Ag6ReF12 (R-3); DFT (r2SCAN); density of states at the Fermi energy including spin-orbit interaction: 0.36 per eV per atom
LaNiRhGaSn (P4/nmm); DFT (r2SCAN); density of states at the Fermi energy including spin-orbit interaction: 0.83 per eV per atom
Pd3GaSn2 (Cmcm); DFT (r2SCAN); density of states at the Fermi energy including spin-orbit interaction: 0.35 per eV per atom
Y2Rh5B2Sb (P4/mbm); DFT (r2SCAN); density of states at the Fermi energy including spin-orbit interaction: 0.28 per eV per atom
HfPtCuZn (F-43m); DFT (r2SCAN); density of states at the Fermi energy including spin-orbit interaction: 0.50 per eV per atom; SOC-corrected cohesive energy: 4.73 eV per atom
PtGe13Si17P (Pm); DFT (r2SCAN); density of states at the Fermi energy including spin-orbit interaction: 0.07 per eV per atom
CePtSnH2 (P63/mmc); DFT (r2SCAN); density of states at the Fermi energy including spin-orbit interaction: 0.36 per eV per atom
KHgCdF6 (P312); DFT (r2SCAN); density of states at the Fermi energy including spin-orbit interaction: 0.79 per eV per atom
Pt2CuSn (I4/mmm); DFT (r2SCAN); density of states at the Fermi energy including spin-orbit interaction: 0.26 per eV per atom
LaNi2Sn2 (P4/nmm); DFT (r2SCAN); density of states at the Fermi energy including spin-orbit interaction: 0.63 per eV per atom
Zr4C2SbTe (P-6m2); DFT (r2SCAN); density of states at the Fermi energy including spin-orbit interaction: 0.38 per eV per atom
MgPd4Au4 (I4/mmm); DFT (r2SCAN); density of states at the Fermi energy including spin-orbit interaction: 0.33 per eV per atom
CsBi2Cl8 (Cmmm); r²SCAN+rVV10; density of states at the Fermi energy including spin-orbit interaction: 0.04 per eV per atom
ZrCuAuAl (P-6m2); DFT (r2SCAN); density of states at the Fermi energy including spin-orbit interaction: 0.51 per eV per atom
Sr2Ni3IrSb4 (P-4m2); DFT (r2SCAN); density of states at the Fermi energy including spin-orbit interaction: 0.65 per eV per atom
Ca2IrC (P4/mmm); DFT (r2SCAN); density of states at the Fermi energy including spin-orbit interaction: 0.45 per eV per atom; SOC-corrected cohesive energy: 4.86 eV per atom
Ti8ZnSb2 (C2/m); DFT (r2SCAN); density of states at the Fermi energy including spin-orbit interaction: 0.66 per eV per atom
SbN2Se2 (C2/m); r²SCAN+rVV10; density of states at the Fermi energy including spin-orbit interaction: 0.47 per eV per atom
Mn2AuN (P21/m); DFT (r2SCAN); density of states at the Fermi energy including spin-orbit interaction: 0.34 per eV per atom
CrMnRuSb (F-43m); DFT (r2SCAN); density of states at the Fermi energy including spin-orbit interaction: 0.66 per eV per atom
Ca3Tl (Fm-3m); DFT (r2SCAN); density of states at the Fermi energy including spin-orbit interaction: 0.78 per eV per atom
Ca2PdSb2 (C2/m); r²SCAN+rVV10; density of states at the Fermi energy including spin-orbit interaction: 0.50 per eV per atom
La5Ir3In2 (I213); DFT (r2SCAN); density of states at the Fermi energy including spin-orbit interaction: 1.06 per eV per atom
Y2PtAs2 (P63mc); DFT (r2SCAN); density of states at the Fermi energy including spin-orbit interaction: 0.14 per eV per atom